Computed values

With RPBE//rev-vdW-DF2, we obtain for the dissociation of adsorbed CH₃N(C)CH₂CNCH into adsorbed CH₃N(C)CH₂CNC and H on Ni(111) an activation barrier from the adsorbed reactant of 0.56 eV.
With vdW-DF2, we obtain for CF<sub>3</sub> on NH-terminated TiN(111), with 1 ML NH in the next-layer N sites (coverage 1.08 per nm², intact) (remark: an idealized termination; a bond of the surface opens) a shortest bond from adsorbate C to surface N of 1.34 Å.
With binary-encounter-Bethe (BEB) theory on Hartree-Fock orbitals with an ωB97M-V threshold, we obtain for gaseous Si(O)MeCl (name: chloro(methyl)oxosilicon) (remark: not checked against measurements) a total electron-impact ionization cross section at 12 eV of 0.118 Å², a total electron-impact ionization cross section at 15 eV of 0.771 Å², a total electron-impact ionization cross section at 20 eV of 2.89 Å², a total electron-impact ionization cross section at 30 eV of 6.14 Å², a total electron-impact ionization cross section at 50 eV of 8.97 Å² and a total electron-impact ionization cross section at 70 eV of 9.67 Å².
Calculations on an O atom (bonded to 1 Ga and 2 Zn; 3.26 Å from the defect) at interstitial H (charge -1; as H on metal; nearest metals Zn at 1.7 Å, Zn at 1.7 Å, Zn at 1.8 Å, In at 2.9 Å and Zn at 3.3 Å) in In-Ga-Zn oxide (amorphous, 5:1:6 metal atomic ratio) with r2SCAN meta-GGA (remark: not checked against measurements; a learned potential made the glass; usually not the lowest form at this charge; includes a lasting rearrangement of the glass; without the cell's charged background, about 0.2 eV higher per unit of positive charge; with the core hole its sign may differ) yield an initial-state O 1s binding-energy shift (relative to its element's mean in the defect-free film) of -0.03 eV and an initial-state O 1s binding-energy shift (relative to the same atom without the defect) of 0.18 eV.
With r²SCAN+rVV10, we obtain for the reaction Si-O + H2 → Si-H + H-O of one molecule with one Si-O bond in organosilicate glass (SiCOH) with one methyl group to each Si (modelled as Si22C22O33H66) (at one 1.63 Å bond picked for a low transition state, with the attacked Si bonded to 3 O and 1 C, and the leaving O to 2 Si at an angle of 132° to the bond) (remark: this method missed its lab check on reaction energies; the glass is a bond-switching model) a free energy of reaction (each gas at 1 bar, 25 °C) of 1.81 eV, a free energy of reaction (each gas at 1 bar, 400 °C) of 2.28 eV and a free energy of reaction (each gas at 1 bar, 900 °C) of 2.91 eV.
Calculations on the band of the Hf-N stretch of N bonded to two C and Hf (mixed with the rock of CH3 bonded to N; one mode per cell) at the reacting site after the step O-Hf(C5H5)(NMe2)2* → O-HfH(C5H5)(NMe2)* + MeN=CH2 (earlier: HfCp(NMe2)3 binds at O-H and loses NMe2 as HNMe2) on α-cristobalite SiO<sub>2</sub>(101) surface with 4.9 single silanol groups per nm² (1.6 nm² cell) with r²SCAN+rVV10 (remark: not checked against measurements; the product may have lower forms) yield an infrared intensity (per cell, field normal to the surface) of 2.1 km/mol.
With PBEsol on HSE06 geometries, we obtain for a complex of an O vacancy and an O vacancy (V<sub>O</sub>–V<sub>O</sub>) in Si<sub>2</sub>N<sub>2</sub>O in Cmc2<sub>1</sub> (charge +1, spin 1/2, about Cs symmetry, nucleus: Si with 1 O at 1.63 Å and 3 N at 1.71 to 1.76 Å, 2.94 Å from the atom with the most spin, mean of 2 alike) (remark: this charge is never the stable one; the isotropic part lacks core polarization) an isotropic ²⁹Si hyperfine coupling a of -5.57 MHz and an axial ²⁹Si hyperfine coupling b (A∥ = a + 2b) of -0.60 MHz.
With r2SCAN meta-GGA, we obtain for In migration by the interstitial mechanism in NiSi in Pnma (axes b < a < c) a Bader charge of In (at the transition state) of 0.66 e, a magnetic moment of In (at the transition state) of 0.0 μB, a relaxation volume (at the transition state) of 27.3 Å³, a shortest In-Ni distance (at the transition state) of 2.41 Å and a shortest In-Si distance (at the transition state) of 2.53 Å.
Calculations on the gas-phase ion-pair formation e⁻ + AcOEt → OEt⁻ + CH3CO⁺ + e⁻ (parent molecule: ethyl acetate) with ωB97M-V//ωB97X-D3(BJ) (remark: not checked against measurements) yield a thermochemical threshold energy at 0 K of 9.53 eV.
With r²SCAN+rVV10//rev-vdW-DF2, we obtain for the reaction CH3NH* → CH2NH* + H* on Ru(0001) (remark: not checked against measurements) a reaction energy (each species adsorbed separately) of -0.28 eV.
Calculations on an O atom (bonded to 1 In and 3 Zn; 3.35 Å from the defect) at interstitial H (charge +1; as a hydroxyl; nearest metals Zn at 2.3 Å, Zn at 2.4 Å, Zn at 2.5 Å, In at 2.5 Å and In at 2.7 Å) in amorphous InGaZnO<sub>4</sub> with LAK on r²SCAN geometries (remark: such values missed their lab check; a learned potential made the glass) yield a quadrupole coupling C_Q of ¹⁷O of -2.40 MHz.
With r2SCAN meta-GGA, we obtain for Na impurity in Al<sub>3</sub>Sc in Pm-3m (rich limits set by the pure elements or spontaneous vacancies, ignoring other compounds) (remark: this method missed its lab check) an equilibrium activation energy of diffusion by Al vacancies, from its most stable site (Al-rich) of 3.69 eV and an equilibrium activation energy of diffusion by Al vacancies, from its most stable site (Sc-rich) of 1.93 eV.